compound & symmetry & case & method & remark & result \\
\hline
macedonite (PTO) & - & manganese replacing lead (Mn_Pb) & r2SCAN with HSE06 band edges & a further charge may be stable; this method missed its lab check & highest thermodynamically stable charge state 1 e; minimum stable charge state 0.00 e \\
Al7BN8 & Cm & interstitial Ni, an ordered alloy & HSE06 hybrid DFT & a lower state may be missing; a further charge may be stable; this method missed its lab check & highest thermodynamically stable charge state 2 e \\
Al4Sb3As & P-43m & Sn on As's site, an ordered alloy & r2SCAN+rVV10 with HSE06 band edges & this method missed its lab check & highest thermodynamically stable charge state 0.00 e; minimum stable charge state -1 e \\
ordered Hf0.5Zr0.5O2 & P-1 & interstitial fluorine (F_i), an ordered alloy & r2SCAN with HSE06 band edges & a lower state may be missing; the guest may have taken a host atom's site & highest thermodynamically stable charge state 3 e \\